| formula | space group | case | theory | remark | result |
|---|---|---|---|---|---|
| Ti3Mo2Si3 | Amm2 | Sn substituting for Si (site 4 of 4), 8.33% Sn | HSE06 hybrid DFT | - | density of states within about 0.4 eV of the Fermi level 0.451 states/eV per atom |
| Cs2Ga2AsPO | Cm | - | r2SCAN+D3(BJ) | doubtful: it includes the strain energy of another functional's geometry | energy of mixing from Cs2Ga2As2O and Cs2Ga2P2O in the C2/m structure 3.307 meV/atom |
| Co3AlSi5 | P-1 | neutral Al-on-Si antisite (site 2 of 3), 36-atom cell, from the pure elements | PET-OMat-S (machine-learned potential) | - | defect formation energy 0.10 eV |
| Co2ZnSn4 | R-3m, #166 | (10-11) face, thickness t = 10.8 Å | rev-vdW-DF2 | - | density of states within about 0.2 eV of the Fermi level 0.721 states/eV per atom |
| Mg3CdSe4 | P-43m, #215 | point defect Zn_Cd, substituted fraction x = 1/8 | r2SCAN+rVV10 | doubtful: it includes the strain energy of another functional's geometry | substitution energy -0.10 eV |
| TaMn4Rh | F-43m, #216 | point defect Cr_Mn, substituted fraction x = 1/16 | MS2 | doubtful: it includes the strain energy of another functional's geometry | substitution energy 0.07 eV |
| NiTi | Pnma | (010) surface, 4.1 Å film | r2SCAN+rVV10 | - | density of states within about 0.2 eV of the Fermi level 1.000 states/eV per atom |
| La4AgZn2Al | R-3m, #166 | (10-10) face, thickness t = 6.1 Å | DFT (PBEsol) | - | work function 3.17 eV |
| Al2BAs3 | I-4m2, #119 | (100) face, thickness t = 7.5 Å | r2SCAN meta-GGA | - | calculated smallest direct gap 1.125 eV |
| CsRbBr2F2 | I4mm, #107 | (100) face, thickness t = 8.3 Å | HSE06 hybrid DFT | - | calculated smallest direct gap 3.075 eV |
| Mn3Ge | Pm-3m, #221 | (311) face, thickness t = 5.4 Å | r2SCAN meta-GGA | - | density of states within about 0.2 eV of the Fermi level 0.621 states/eV per atom; spin polarisation near the Fermi level -17.80 %; largest spin moment on one atom 4.255 μB |
| Zr4N | Pm-3m, #221 | point defect C_N, substituted fraction x = 1/8 | OFR2 | doubtful: it includes the strain energy of another functional's geometry | substitution energy 2.41 eV |